Calculated properties

Formula	Space group	System	Method	Remark	Result	measured
Ca<sub>3</sub>PBrI<sub>2</sub>	Pm	using the Cd<sub>3</sub>PBrI<sub>2</sub> cell parameters	PBEsol	-	mean high-frequency relative permittivity 4.344; orientationally averaged refractive index in the long-wavelength limit 2.084	-
RbTe	Pbam	-	r2SCAN+D3(BJ)	doubtful	mean high-frequency relative permittivity 5.506; orientationally averaged refractive index in the long-wavelength limit 2.346	-
Al<sub>3</sub>AgAs<sub>2</sub>Te<sub>2</sub>	P-4m2	(100) plane strained biaxially by -1.6%	PBEsol	doubtful	mean high-frequency relative permittivity 9.540; orientationally averaged refractive index in the long-wavelength limit 3.089	-
La<sub>2</sub>CN<sub>2</sub>O<sub>2</sub>	P-3m1	-	LDA	-	mean high-frequency relative permittivity 4.270; orientationally averaged refractive index in the long-wavelength limit 2.066; birefringence (n<sub>e</sub> − n<sub>o</sub>) 0.310	-
ReO3-type aluminium fluoride	-	-	AM05	-	mean high-frequency relative permittivity 1.903; orientationally averaged refractive index in the long-wavelength limit 1.379; birefringence (n<sub>e</sub> − n<sub>o</sub>) 0.000	AlF3 (R-3c): refractive index 1.376
Cd2BN2Cl	C2/c	-	LDA	-	mean high-frequency relative permittivity 4.444; orientationally averaged refractive index in the long-wavelength limit 2.108	-
CdMgO<sub>2</sub>	R3m	under an applied pressure of 8 GPa	PBEsol	doubtful	mean high-frequency relative permittivity 4.802; orientationally averaged refractive index in the long-wavelength limit 2.191	-
RhNaRb<sub>2</sub>Br<sub>6</sub>	P-3m1	-	r2SCAN	-	mean high-frequency relative permittivity 3.147; orientationally averaged refractive index in the long-wavelength limit 1.774	-
SnZn<sub>2</sub>Cs<sub>2</sub>Te<sub>4</sub>	C2/m	using the Cs<sub>2</sub>Cd<sub>2</sub>SnTe<sub>4</sub> cell parameters	r2SCAN	doubtful	mean high-frequency relative permittivity 7.139; orientationally averaged refractive index in the long-wavelength limit 2.672	-
Si<sub>2</sub>GeO<sub>6</sub>	Cm	-	r2SCAN+D3(BJ)	-	mean high-frequency relative permittivity 3.366; orientationally averaged refractive index in the long-wavelength limit 1.835	-
Au<sub>4</sub>Cs<sub>6</sub>BrCl	I4/mmm	-	r2SCAN	-	mean high-frequency relative permittivity 4.122; orientationally averaged refractive index in the long-wavelength limit 2.030; birefringence (n<sub>e</sub> − n<sub>o</sub>) -0.090	-
HfSiS<sub>4</sub>	I4<sub>1</sub>/amd	-	PBEsol	-	mean high-frequency relative permittivity 8.806; orientationally averaged refractive index in the long-wavelength limit 2.967; birefringence (n<sub>e</sub> − n<sub>o</sub>) 0.272	-